Simulation summary

1. a bilayer of MoSSe (Se-Mo-S from the bottom) on MoSSe (S-Mo-Se from the bottom) midway between AbA BcB and AbA CaC stacking, at -2% biaxial strain, sites lettered from the bottom, anions in capitals: rev-vdW-DF2 (remark: not checked against measurements; sensitive to the choice of valence shells) energy relative to AbA BcB stacking 13.68 meV per unit cell, interlayer spacing between the facing atomic planes 3.357 Å